DFT results

PET-OMAD-S (machine-learned potential) gives antiperovskite Cr3GaN (under uniaxial strain of -1.5% in the [111] direction) a strain energy of 1.934 meV/atom and a stress along the uniaxial loading direction (positive for tension) of -3.789 GPa. r2SCAN meta-GGA predicts that orthorhombic C2 Hf2 N3 Ti3 (space group Imm2, no. 44) (biaxially strained by +2% in the (001) plane) (remark: doubtful) has a strain energy of 15.22 meV/atom. r2SCAN meta-GGA gives tetragonal ordered Hf0.5Zr0.5O2 (space group P-4m2, no. 115) (biaxially strained by +2.4% in the (001) plane) a strain energy of 22.55 meV/atom and an average in-plane normal stress (+ tensile, − compressive) of 13.40 GPa. PBE+D4 predicts that rhombohedral Bi1 Sb1 Te3 (space group R3m, no. 160) (under uniaxial strain of -0.75% in the [1-100] direction) has a strain energy of 0.306 meV/atom and a stress along the uniaxial loading direction (positive for tension) of -0.386 GPa. EAM (force field) predicts that B2 W0.5Mo0.5 (under uniaxial strain of -1.5% in the [111] direction) has a strain energy of 4.086 meV/atom and a stress along the uniaxial loading direction (positive for tension) of -5.591 GPa. DFT (PBEsol) predicts that trigonal Al2 O6 Sc1 Y1 (space group P-3m1, no. 164) (biaxially strained by -1.2% in the (10-10) plane) has a strain energy of 3.178 meV/atom and an average in-plane normal stress (+ tensile, − compressive) of -3.719 GPa. MACE-MPA-0+D3(BJ) (machine-learned potential) predicts that trigonal Hf3 S3 Se7 Zr2 (space group P3m1, no. 156) (biaxially strained by -1.5% in the (0001) plane) has a strain energy of 4.713 meV/atom and an average in-plane normal stress (+ tensile, − compressive) of -2.216 GPa. EAM (force field) predicts that tetragonal Au3 Pd1 (space group I4/mmm, no. 139) (uniaxial strain ∥ [001]: +1.5%, transverse dimensions constant) has a strain energy of 2.141 meV/atom and a stress along the uniaxial loading direction (positive for tension) of 2.741 GPa. PET-OMat-S (machine-learned potential) predicts that orthorhombic Ga1 Se1 Te1 Tl1 (space group Fmmm, no. 69) (under uniaxial strain of +1% in the [100] direction) has a strain energy of 0.588 meV/atom and a stress along the uniaxial loading direction (positive for tension) of 0.628 GPa. SevenNet-l3i5+D3(BJ) (machine-learned potential) gives tetragonal ordered InP0.5As0.5 (space group P-4m2, no. 115) (+4.5% shear, axes [001] and [100]) a strain energy of 5.764 meV/atom and a shear component of the stress tensor of 1.526 GPa. PET-OMat-S (machine-learned potential) predicts that a 2D slab of Mo1 S2 Te2 W1 (+1% in-plane biaxial strain) has a strain energy of 2.391 meV/atom and an average in-plane stress σ2D (+ tensile, − compressive) of 1.140 N/m. GFN1-xTB (tight binding) predicts that fluorite-type CoSi2 (space group Fm-3m) (-3% uniaxial strain along [111], other dimensions held) has a strain energy of 10.12 meV/atom and a stress along the uniaxial loading direction (positive for tension) of -8.455 GPa.